Calculated properties

With r²SCAN+rVV10, we obtain for a lanthanum atom occupying a strontium lattice site in Sr2Au3Al6 in P31m (sublattice concentration 1/6) a DOS within ~0.4 eV of EF of 0.394 states/eV per atom. With MACE-MPA-0 (machine-learned potential), we obtain for LaPdAg2In4 in R-3m a stiffness matrix element C44 of 15.87 GPa, a Voigt-Reuss-Hill Poisson ratio ν_VRH of 0.380, an aggregate compressional wave velocity VP of 3.152 km/s, a speed of sound (shear waves, polycrystal) of 1.388 km/s and a Debye temperature from elastic constants of 164.0 K. Calculations on an isolated sheet of Nb2WMo2S10 in Cm (1 monolayer) with r²SCAN+D3(BJ)-ATM yield a cleavage energy Ecl of 0.4 J/m^2. With DFT-PBEsol, we obtain for a nickel atom occupying a manganese lattice site in MnFe3Co3Pt in P4mm (sublattice concentration 1/4) (remark: not the ground state) a lattice parameter a of 3.569 Å, a unit-cell parameter c of 7.261 Å, a doped-site bond distance d_avg, averaged over the 12 nearest neighbours of 2.565 Å and a change in cell volume per atom of -0.344 %. With DFT-PBEsol, we obtain for an aluminum atom occupying a gallium lattice site in BaPd3Ga4 in P4/mmm (sublattice concentration 1/16) a DOS within ~0.4 eV of EF of 0.458 states/eV per atom. With vdW-DF-cx, we obtain for ScIrBi in F-43m a DOS within ~0.2 eV of EF of 0.868 states/eV per atom and a Fermi-surface average of vF of 3.812 10⁵ m/s. With r²SCAN+SOC, we obtain for a ScTi2PtN(100) slab in I4/mcm (d_slab = 11.4 Å) a DOS within ~0.2 eV of EF of 0.523 states/eV per atom. With mBEEF, we obtain for Ti5In4 in I4/mmm a DOS within ~0.2 eV of EF of 0.630 states/eV per atom.